DFT-r2SCAN predicts that BaSrZn2F8 (I-4) has an rms thermal displacement of Ba atoms parallel to c at 298 K of 0.097 Å, a r.m.s. amplitude of thermal vibration of Ba transverse to the c-axis at T = 298 K of 0.111 Å, an rms thermal displacement of Sr atoms parallel to c at 298 K of 0.098 Å, a r.m.s. amplitude of thermal vibration of Sr transverse to the c-axis at T = 298 K of 0.111 Å, an rms thermal displacement of Zn atoms parallel to c at 298 K of 0.141 Å and a r.m.s. amplitude of thermal vibration of Zn transverse to the c-axis at T = 298 K of 0.108 Å.

r2SCAN+SOC predicts that holes in rhombohedral Sb₂TeS₂ (R3̄m, rhombohedral) (remark: The undoped crystal's own electrons and holes change the coefficient by 10 μV/K or more up to 10¹⁸ per cm³ at 600 K and up to 10¹⁹ at 900 K, and the second set's often at heavier doping and lower temperature too. Those values, of which some even have their sign reversed, hang on the gap, and on giving electrons and holes the same relaxation time. r2SCAN usually makes a gap too narrow. HSE06 gives these bands a gap of 1.08 eV) has a maximum power factor divided by relaxation time at 300 K of 31 ×10¹⁰ W/(m K² s), a maximum power factor divided by relaxation time at 600 K of 71 ×10¹⁰ W/(m K² s) and a maximum power factor divided by relaxation time at 900 K of 100 ×10¹⁰ W/(m K² s).

DFT-r2SCAN predicts that Sr2YbNbO6 (P21/c) (at 600 K) has a frequency ω at which the normalized cumulative κL reaches 50% of 58 cm-1 and a frequency ω at which the normalized cumulative κL reaches 90% of 166 cm-1.

r2SCAN and r2SCAN+rVV10 gives orthorhombic vanadium dioxyfluoride (VO₂F) (Pnma, orthorhombic) a low-frequency dielectric constant of 11.7.

r2SCAN+rVV10 and r2SCAN predicts that orthorhombic cesium tetrabromothallate(III) (CsTlBr₄) (P2₁2₁2₁, orthorhombic) has an elastic constant C44 of 5.2 GPa, an elastic constant C55 of 4.7 GPa and an elastic constant C66 of 4.3 GPa.

HSE06+SOC gives conduction electrons in monoclinic LaV₃O₉ (P2₁/m, monoclinic) a maximum power factor divided by relaxation time at 300 K of 15 ×10¹⁰ W/(m K² s), a maximum power factor divided by relaxation time at 600 K of 21 ×10¹⁰ W/(m K² s) and a maximum power factor divided by relaxation time at 900 K of 21 ×10¹⁰ W/(m K² s).

r2SCAN+rVV10 predicts that tetragonal RbKNa₂S₂ (P4mm, tetragonal) has an averaged Rb self-IFC of 35 N/m, an averaged K self-IFC of 24 N/m, an averaged Na self-IFC of 49 N/m and an averaged S self-IFC of 61 N/m.

r2SCAN+U and HSE06 predicts that monoclinic CaCoTeO₆ (C2, monoclinic) has a position of the strongest infrared absorption band of 508 cm-1, an IIR of the strongest band of 1235 km/mol, a ΣI_IR of 5759 km/mol and a highest polar LO phonon frequency of 744 cm-1.